Formula, Space group, Method, Result
Fr2VS2 (francium vanadium sulfide), No. 72, r2SCAN+rVV10, average Fr Bader charge 0.76 e; average V Bader charge 1.23 e; average S Bader charge -1.38 e
CHN5O2, P21, r2SCAN+rVV10 shifted to the HSE06 gap, direct absorption edge (α = 1 μm⁻¹) 5.00 eV; calculated onset–gap separation (E_onset − E_gap) 0.14 eV; direct absorption edge (α = 10 μm⁻¹) 5.10 eV; α_direct at λ = 589 nm 0.00 per μm; limiting efficiency of a 0.5-micrometre-thick solar cell based on the direct absorption spectrum 0.0 %
Sr2PdAuIn4, Amm2, DFT (r2SCAN), number of 4d electrons per palladium atom in filled states 9.4; centre of gravity of the occupied Pd 4d states with respect to the Fermi energy -3.12 eV; number of 5d electrons per gold atom in filled states 9.6; centre of gravity of the occupied Au 5d states with respect to the Fermi energy -5.05 eV; number of 5s electrons per indium atom in filled states 1.3; centre of gravity of the occupied In 5s states with respect to the Fermi energy -5.51 eV
ZrRh2Pd, P4/mmm, DFT (r2SCAN), V/N 15.4 Å3/atom